## an O vacancy near the interface of amorphous HfO2 on amorphous In2O3, 1.0 Å into the amorphous HfO2 from interface 1, at a site bonded to 3 Hf + 1 In
TASK results
remark: one site in one model; shallow levels aren't counted; a lower structure may be missing
charge state stable throughout the band gap of amorphous In₂O₃: 2 e